Simulation summary

r2SCAN+U, with HSE06's ε∞ gives inverse spinel diiron nickel tetraoxide (space group Imma) a top of the phonon spectrum at Γ with the LO–TO correction applied of 707 cm⁻¹. r2SCAN meta-GGA predicts that Au₂Ti (space group I4/mmm) has a ΔH_f of -0.48 eV atom⁻¹. HSE06, of the electrons alone, at long wavelengths gives KLi6TaO6 (space group R-3m) a Δn of 0.027 and an optical refractive index of 1.757. r2SCAN meta-GGA predicts that NiCuAl (space group Cmcm) has a ΔH_f of -0.41 eV atom⁻¹. r2SCAN+rVV10 gives the (1 3 0) PtAgAsS₂ surface (space group Cmc2₁) a surface energy per unit area of 0.86 J/m2. r2SCAN, for the best-conducting or the mean polarisation gives AlLa₃O (space group Pm3̄m) (remark: above a zero of ε1 at 1.03 eV that is too damped to count) a lowest plasmon resonance energy (max-conductivity or avg. polarization) of 8.46 eV. DFT (PBEsol) predicts that Tb3ReB7 (space group Cmcm) has an ω_log of 27.8 meV, an intrinsic London penetration depth of 125 nm, a ξ_clean of 51 nm, a Fermi-surface variation of the superconducting energy gap Δ of 69 % and a λ × mean-squared phonon energy of 1002 meV². r2SCAN meta-GGA gives the (3 4 1) Mo₄Ta surface (space group I4/m) a work function φ of 3.98 eV. r2SCAN meta-GGA predicts that the (0 0 1) InRuSc₂ surface (space group P4/mmm) has a surface energy per unit area of 1.15 J/m2. r2SCAN meta-GGA predicts that OsNiTa (space group P2₁/m) has a computed E_gap of 0.00 eV. Boltzmann equation in PET-MAD, on a structure that the potential relaxed and DFT didn't gives CdCa₂SeS₂ (space group Cmcm) (temperature: 300) a direction-averaged lattice thermal conductivity at 300 K from the phonon BTE with a machine-learning interatomic potential of 4.33 W/m-K, a MLIP-BTE lattice thermal conductivity κ_L in the best-conducting direction at 300 K of 8.65 W/m-K, a smallest eigenvalue of κ_lat (ML potential, phonon BTE, T = 300 K) of 2.16 W/m-K, a lattice thermal conductivity anisotropy ratio κ_max/κ_min at 300 K (BTE, machine-learned potential) of 4.02, an orientation-averaged phonon thermal conductivity at 300 K excluding phonon-isotope scattering (BTE with MLIP force constants) of 4.37 W/m-K and an average phonon broadening relative to mode frequency at 300 K from the BTE with a machine-learning force field of 2.39 %. PBEsol, with independent particles gives Re₂N (space group P6₃/mmc) (gap: HSE06, wavelength: 365, period: 100, width: 30, height: 150) a n_film(365 nm) of 3.93 and an imaginary part of the film's refractive index at 365 nm of 2.55. Boltzmann equation in the hybrid HSE06 predicts that BiGaO3 (space group Pcca) (temperature: 300) has an orientationally averaged κ_ph at T = 300 K from the BTE with HSE06 force constants of 2.90 W/m-K, a smallest eigenvalue of κ_lat (HSE06, phonon BTE, T = 300 K) of 1.66 W/m-K, a lattice thermal conductivity anisotropy ratio κ_max/κ_min at 300 K (BTE, HSE06) of 2.61, a HSE06 mean relative line width of the phonon modes at 300 K from the Peierls-Boltzmann equation of 2.75 % and an off-diagonal fraction κ_OD/κ_L at 300 K from phonon Boltzmann transport at the HSE06 level of 16.05 %. r2SCANh gives dicalcium stannate (Ca₂SnO₄) (space group Pbam) an ε(0) of 11.3. linear response in r2SCAN predicts that Zn₂Cu₆Ge (space group P1̄) has an electron-phonon interaction constant λ of 0.32. r2SCAN+rVV10 gives Cu₄BaAs₂ (space group R3̄m) a ΔH_f of -0.41 eV atom⁻¹. r2SCAN meta-GGA gives Mg3In2Se6 (space group R3) a crystal density of 4.15 g/cm³, a decomposition energy (negative if stable) of 27 meV/atom and a cohesion energy of 3.39 eV atom⁻¹. r2SCAN meta-GGA gives Pd₂B (space group Pnnm) a G of 49 GPa and a tensile modulus of 136 GPa. a thermal average over PBEsol's bands (fitted to HSE06's, with spin-orbit coupling) predicts that AlInTe₃ (space group Cc) has an n-type conductivity effective mass from HSE06 bands of 0.320 m₀ and a HSE06 hole conductivity mass m*_cond of 0.591 m₀. r2SCAN meta-GGA gives Cr₅ZnSe₈ (space group C2/m) a ΔH_f of -0.79 eV atom⁻¹. r2SCAN meta-GGA gives V₄SiN₃ (space group Cmcm) a maximum magnetic moment on an individual atom of 1.19 Bohr magnetons, a magnetic polarization J of 0.00 T and an absolute value of the spin polarization at E_F of 0.00 %. r2SCAN meta-GGA predicts that the (101̄2) AlMn₃Nb₂ surface (space group P6₃/mmc) has a surface energy per unit area of 2.44 J/m2. r2SCAN meta-GGA predicts that the (331) surface of Ir6Al2B (space group Fm-3m) has a work function φ of 5.11 eV. r2SCAN meta-GGA gives HgRhHf₄ (space group P4/mmm) a cell volume per atom of 20.1 Å³/atom.